LaZnIn2 (Cmcm) was studied in r2SCAN meta-GGA, where its 5d-projected electron count per La site in the occupied bands equals 2.4, its occupied La 5d band center relative to the Fermi level equals -2.16 eV, its 4f-projected electron count per La site in the occupied bands equals 0.1, its occupied La 4f band center relative to the Fermi level equals -1.46 eV, its 3d-projected electron count per Zn site in the occupied bands equals 9.9 and its occupied Zn 3d band center relative to the Fermi level equals -7.62 eV.